Calculated properties

## Ag10Ba2S7 [P1, no. 1]
DFT (r2SCAN) results
net magnetization: 0.00 μB/atom

## ClO2PbSb [I4mm, no. 107]
rev-vdW-DF2 results
net magnetization: 0.00 μB/atom

## ilmenite-type Cl3MgNa
DFT (r2SCAN) results
net magnetization: 0.00 μB/atom

## CsPt [R-3m, no. 166]
optB86b-vdW results
net magnetization: 0.00 μB/atom

## PtV8 [P-3m1, no. 164]
DFT (PBE) results
net magnetization: 0.00 μB/atom

## AlN [F-43m]
r2SCAN+rVV10 results
net magnetization: 0.00 μB/atom

## ZrCo2Si2 [I4/mmm]
DFT (r2SCAN) results
net magnetization: 0.00 μB/atom

## ZrNiGa [P-62m]
DFT (r2SCAN) results
net magnetization: 0.00 μB/atom

## cubic Cl3MgRb
DFT (r2SCAN) results
net magnetization: 0.00 μB/atom

## LaGeI [R-3m]
r2SCAN+rVV10 results
net magnetization: 0.00 μB/atom

## Cu2SnTi [P6_3/mmc, no. 194]
DFT (r2SCAN) results
net magnetization: 0.00 μB/atom

## FO4Rb3W [I4/mcm, no. 140]
DFT (PBEsol) results
net magnetization: 0.00 μB/atom

## InLaNi2 [Pmma, no. 51]
DFT (r2SCAN) results
net magnetization: 0.00 μB/atom

## 1T-CNb2S2 [P-3m1, no. 164]
rev-vdW-DF2 results
net magnetization: 0.00 μB/atom

## CdLu2MgNi [Cmcm, no. 63]
DFT (r2SCAN) results
remark: the magnetic order is undecided
net magnetization: 0.00 μB/atom

## BiLaZr [I4/mmm, no. 139]
r2SCAN+rVV10 results
net magnetization: 0.00 μB/atom

## Cl5SiY [C2/m, no. 12]
r2SCAN+D4 results
net magnetization: 0.00 μB/atom

## Rb3Cu8S6 [C2/m]
DFT (r2SCAN) results
net magnetization: 0.00 μB/atom

## Al2Sr [Imma, no. 74]
DFT (r2SCAN) results
net magnetization: 0.00 μB/atom

## α-Al2BaGe2
DFT (r2SCAN) results
net magnetization: 0.00 μB/atom

## PPd6Si2 [P-62m, no. 189]
DFT (r2SCAN) results
net magnetization: 0.00 μB/atom

## F4NiPb3 [P-43m, no. 215]
r2SCAN+U results
remark: the magnetic order is undecided
net magnetization: 0.01 μB/atom

## CsBaRu4P4 [P4/mmm]
DFT (PBE) results
net magnetization: 0.00 μB/atom

## BrLaO4S [R3m, no. 160]
r2SCAN+D3 results
net magnetization: 0.00 μB/atom